Computed values

Task: estimate the DFT-r2SCAN result for a Zn atom (neighbours O at 1.95, 1.96 and 2.07 Å; nearest metal Ga at 2.96 Å; 2.04 Å from the defect) with the most spin in its sphere at an O vacancy (charge +1; the missing O was bonded to 1 In and 2 Zn; nearest metals Zn at 1.9 Å, Zn at 2.0 Å, In at 2.7 Å, Ga at 3.6 Å and Zn at 3.6 Å) in amorphous InGaZnO4 (cooled at 270 K/ps) (remark: not checked against measurements; a learned potential made the glass; the isotropic part lacks core polarization; this form is never the stable one in HSE06).
Answer: isotropic HFCC of ⁶⁷Zn 292 MHz, ⁶⁷Zn HFC tensor principal value of least magnitude 283 MHz, ⁶⁷Zn HFC tensor principal value of intermediate magnitude 285 MHz and zinc-67 principal hyperfine parameter A of largest magnitude 308 MHz

Task: estimate the HSE06 on r²SCAN geometries result for a Zn atom (neighbours O at 1.90, 1.92 and 2.01 Å; nearest metal Ga at 2.83 Å; 2.14 Å from the defect) at an O vacancy (charge +1; the missing O was bonded to 1 Ga and 3 Zn; nearest metals Ga at 1.8 Å, Zn at 1.9 Å, Zn at 2.1 Å, Zn at 2.6 Å and Zn at 3.3 Å) in amorphous In-Ga-Zn oxide (In:Ga:Zn = 1:3:6) (remark: not checked against measurements; a learned potential made the glass; the isotropic part lacks core polarization; this form is never the stable one in HSE06).
Answer: isotropic HFCC of ⁶⁷Zn 31.2 MHz, ⁶⁷Zn HFC tensor principal value of least magnitude 24.7 MHz, ⁶⁷Zn HFC tensor principal value of intermediate magnitude 27.8 MHz and zinc-67 principal hyperfine parameter A of largest magnitude 41.1 MHz

Q: What does HSE06 on r²SCAN geometries give for a Zn atom (neighbours O at 1.86, 1.93 and 1.96 Å; nearest metal Ga at 2.52 Å; 2.68 Å from the defect) at an O vacancy holding one H (charge 0; as H on metal; the missing O was bonded to 1 Ga and 3 Zn; nearest metals Ga at 1.7 Å, Zn at 2.2 Å, Zn at 2.3 Å, Zn at 2.7 Å and Zn at 3.3 Å) in amorphous Ga-Zn mixed oxide with a molar Ga-to-Zn ratio of 1:5 (remark: not checked against measurements; a learned potential made the glass; it may ionize in a larger cell; the isotropic part lacks core polarization; this form is never the stable one in HSE06)?
A: The isotropic HFCC of ⁶⁷Zn is 134 MHz, the ⁶⁷Zn HFC tensor principal value of least magnitude is 119 MHz, the ⁶⁷Zn HFC tensor principal value of intermediate magnitude is 123 MHz and the zinc-67 principal hyperfine parameter A of largest magnitude is 159 MHz.

Task: estimate the DFT-r2SCAN result for a Zn atom (neighbours O at 1.93, 1.94, 1.95 and 2.05 Å; nearest metal Zn at 2.86 Å; 5.04 Å from the defect) at an O vacancy (charge +1; the missing O was bonded to 2 Ga and 1 Zn; nearest metals Ga at 1.8 Å, Zn at 2.1 Å, Ga at 2.6 Å, Zn at 3.2 Å and Ga at 3.5 Å) in amorphous Ga-Zn oxide (Ga:Zn = 1:1) (remark: not checked against measurements; a learned potential made the glass; the isotropic part lacks core polarization; this form is never the stable one in HSE06).
Answer: isotropic HFCC of ⁶⁷Zn 13.7 MHz, ⁶⁷Zn HFC tensor principal value of least magnitude 12.1 MHz, ⁶⁷Zn HFC tensor principal value of intermediate magnitude 13.1 MHz and zinc-67 principal hyperfine parameter A of largest magnitude 15.9 MHz

Q: What does LAK on r²SCAN geometries give for a Zn atom (neighbours O at 1.91, 1.94 and 1.96 Å; nearest metal Zn at 2.97 Å; 2.37 Å from the defect) at an O vacancy (charge +1; the missing O was bonded to 4 Zn; nearest metals Zn at 1.9 Å, Zn at 2.1 Å, Zn at 2.3 Å, Zn at 2.4 Å and Zn at 3.4 Å) in amorphous In-Zn oxide (In:Zn = 1:3) (remark: not checked against measurements; a learned potential made the glass; the structure isn't a minimum in HSE06; it may ionize in a larger cell; the isotropic part lacks core polarization; this form is never the stable one in HSE06)?
A: The isotropic HFCC of ⁶⁷Zn is 11.3 MHz, the ⁶⁷Zn HFC tensor principal value of least magnitude is 8.4 MHz, the ⁶⁷Zn HFC tensor principal value of intermediate magnitude is 9.1 MHz and the zinc-67 principal hyperfine parameter A of largest magnitude is 16.3 MHz.

Q: What does HSE06 on r²SCAN geometries give for a Zn atom (neighbours O at 1.94, 1.95, 1.98 and 2.17 Å; nearest metal Ga at 3.01 Å; 5.29 Å from the defect) at an O vacancy holding one H (charge 0; as H on metal; the missing O was bonded to 2 Ga and 1 Zn; nearest metals Zn at 1.9 Å, Ga at 2.0 Å, Ga at 2.0 Å, Zn at 2.5 Å and Ga at 3.3 Å) in amorphous Ga-Zn oxide (Ga:Zn = 1:2) (remark: not checked against measurements; a learned potential made the glass; it may ionize in a larger cell; the isotropic part lacks core polarization; this form is never the stable one in HSE06)?
A: The isotropic HFCC of ⁶⁷Zn is 27.6 MHz, the ⁶⁷Zn HFC tensor principal value of least magnitude is 26.6 MHz, the ⁶⁷Zn HFC tensor principal value of intermediate magnitude is 27.1 MHz and the zinc-67 principal hyperfine parameter A of largest magnitude is 29.1 MHz.

Q: What does DFT-r2SCAN give for a Zn atom (neighbours O at 1.87, 1.99, 2.02 and 2.03 Å; nearest metal Zn at 2.95 Å; 4.84 Å from the defect) at an O vacancy holding one H (charge 0; as H on metal; the missing O was bonded to 2 Ga and 1 Zn; nearest metals In at 1.9 Å, Zn at 2.2 Å, Ga at 2.7 Å, In at 3.0 Å and Ga at 3.1 Å) in amorphous multicomponent oxide with In, Ga and Zn cations in a mole ratio of 1:1:2 (remark: not checked against measurements; a learned potential made the glass; it may ionize in a larger cell; the isotropic part lacks core polarization; this form is never the stable one in HSE06)?
A: The isotropic HFCC of ⁶⁷Zn is 16.8 MHz, the ⁶⁷Zn HFC tensor principal value of least magnitude is 15.5 MHz, the ⁶⁷Zn HFC tensor principal value of intermediate magnitude is 16.1 MHz and the zinc-67 principal hyperfine parameter A of largest magnitude is 18.9 MHz.

Task: estimate the DFT-r2SCAN result for a Zn atom (neighbours O at 1.90, 1.97, 2.00 and 2.17 Å; nearest metal Zn at 2.95 Å; 4.84 Å from the defect) at an O vacancy (charge +1; the missing O was bonded to 1 In, 1 Ga and 1 Zn; nearest metals Ga at 1.8 Å, Zn at 2.1 Å, In at 2.4 Å, Zn at 3.3 Å and Zn at 3.8 Å) in amorphous multicomponent oxide with In, Ga and Zn cations in a mole ratio of 5:1:6 (remark: not checked against measurements; a learned potential made the glass; it may ionize in a larger cell; the isotropic part lacks core polarization; this form is never the stable one in HSE06).
Answer: isotropic HFCC of ⁶⁷Zn 18.7 MHz, ⁶⁷Zn HFC tensor principal value of least magnitude 17.6 MHz, ⁶⁷Zn HFC tensor principal value of intermediate magnitude 18.0 MHz and zinc-67 principal hyperfine parameter A of largest magnitude 20.7 MHz

Task: estimate the LAK on r²SCAN geometries result for a Zn atom (neighbours O at 1.94, 1.97, 2.01 and 2.02 Å; nearest metal Ga at 3.17 Å; 5.7 Å from the defect) at an O vacancy holding one H (charge 0; as H on metal; the missing O was bonded to 1 In, 1 Ga and 2 Zn; nearest metals Ga at 1.6 Å, Zn at 1.9 Å, In at 2.6 Å, Zn at 2.6 Å and Zn at 3.6 Å) in amorphous In-Ga-Zn oxide (In:Ga:Zn = 1:3:2) (remark: not checked against measurements; a learned potential made the glass; it may ionize in a larger cell; the isotropic part lacks core polarization; this form is never the stable one in HSE06).
Answer: isotropic HFCC of ⁶⁷Zn 14.2 MHz, ⁶⁷Zn HFC tensor principal value of least magnitude 13.3 MHz, ⁶⁷Zn HFC tensor principal value of intermediate magnitude 13.6 MHz and zinc-67 principal hyperfine parameter A of largest magnitude 15.6 MHz